Crystal & System & Theory & Remark & ⁹¹Zr quadrupole coupling constant C$_{Q}$ [MHz] \\
\hline
monoclinic ZrO$_{2}$ & pair made of F incorporated on the O sublattice and F incorporated on the O sublattice, charge +1, spin 1/2, on the O site with 3 Zr at a mean 2.09 Å and the O site with 3 Zr at a mean 2.09 Å, about C1 symmetry, nucleus: Zr with 7 O at 2.05 to 2.25 Å, 3.34 Å from the atom with the most spin & PBEsol on HSE06 geometries & not checked against measurements & -29.4 \\